Calculated properties

cubic MgYAu4 (No. 216)
functional: r2SCAN
cell volume per atom: 19.9 A^3/atom